DFT results

compound; space group; case; functional; remark; result
ordered Ba₀.₅Ca₀.₅ZnSn (112̄0) surface; P3̄m1; 7.0 Å film; PBEsol; -; γ_surf 0.81 J m-2
W2S2TeSe; Imm2; -; r2SCAN+D3(BJ); -; average distance from Te to its 3 nearest neighbors 2.698 Å
B2CSe; I-42d; -; PBEsol; -; "photon energy at which the absorption coefficient reaches 10 μm⁻¹ 3.832 eV; reflectance (589 nm) 27.73 %; 589 nm refractive index 3.225; imaginary part of the refractive index at 589 nm 0.008; 193 nm refractive index 3.330; imaginary part of the refractive index at 193 nm 2.986"
Au₄Ag₃Sn₂ (100) surface; C2/m; 13.1 Å film; LDA; doubtful: it includes the strain energy of another functional's geometry; γ_surf 1.17 J m-2
Ba6MoWO12; R-3; -; PBEsol; -; "elastic stiffness c44 17.67 GPa; highest zone-center phonon frequency of the computed cell 755.6 cm^-1; energy relative to the composition-weighted average of Ba₃MoO₆ and Ba₃WO₆ in their R3̄ forms 1.073 meV per atom; νH 0.382; longitudinal sound velocity vl (polycrystalline) 4.466 km s⁻¹; transverse elastic wave velocity in the polycrystal 1.954 km s⁻¹"
monoclinic zinc tungstate; -; Ru_W, 1 in 4; r2SCANh; -; "theoretical HOMO-LUMO gap 1.329 eV; net magnetic moment of the simulation cell (spin only) 2 μ_B; largest local spin magnetic moment μ_spin 1.014 μ_B"
Ba₃Hg₂P₄; C2/m; -; PET-OMAD-S (machine-learned potential); -; compression modulus 46 GPa
RuPtP; F-43m; (110) surface, 7.8 Å film; LDA; -; near-Fermi-level density of states (DOS, window half-width ≈ 0.2 eV) 0.557 states/eV per atom
Nb₂FeB₂; P4/mbm; Ru_Fe, 1 in 6; MACE-MPA-0 (machine-learned potential); -; ΔE_sub -0.16 eV
PdCuSn₂; P3̄m1; neutral Sn_Pd, 36-atom cell; HISS; -; near-Fermi-level density of states (DOS, window half-width ≈ 0.4 eV) 0.273 states/eV per atom
K₄HClBr₂; P2/m; -; PBEsol; -; volume 30.8 A^3/atom
Hf₂ZrNbN₄; I4̄m2; neutral Nᵢ, 32-atom cell, from the pure elements; PBEsol; -; defect formation energy 3.16 eV